Computed values

| formula | symmetry | theory | remark | E_form [eV/atom] |
|---|---|---|---|---|
| AgCd2InSe4 | I-42m | vdW-DF3-opt2 | doubtful: it includes the strain energy of another functional's geometry | -0.5 |
| PrIrSi | P4/nmm | MS-B86bl | doubtful: it includes the strain energy of another functional's geometry | -0.9 |
| Cs2KCl3 | P-3m1 | LDA | doubtful: it includes the strain energy of another functional's geometry | -2.1 |
| KBaI3 | Cmcm | r2SCAN+rVV10+SOC | - | -2.1 |
| RbLiMgCl4 | I4mm | PET-OMat-S (machine-learned potential) | - | -1.9 |
| Ru2RhAl3 | Cmmm | r2SCAN | - | -0.9 |
| TiTa2NbC4 | Pmm2 | r2SCAN | - | -0.8 |
| Ta2Zr2GeSi | P4mm | PBEsol | - | -0.3 |
| YNiIn2 | Cmcm | PET-OMat-S (machine-learned potential) | - | -0.5 |
| BaLiN | I4mm | PBEsol | - | 0.0 |
| Ge5Pb3C6 | Cm | r2SCAN+rVV10 | doubtful: it includes the strain energy of another functional's geometry | 0.7 |
| Ni2Cu2Ge | P-3m1 | MS2 | doubtful: it includes the strain energy of another functional's geometry | 0.0 |
| YScAl2N4 | P4mm | r2SCAN | - | -1.5 |
| Mo2PtB2 | Immm | LDA | doubtful: it includes the strain energy of another functional's geometry | -0.4 |
| RbVOBr2Cl2 | C2 | PBEsol | - | -1.6 |
| Sc3InBi2O4 | Amm2 | r2SCAN | - | -2.3 |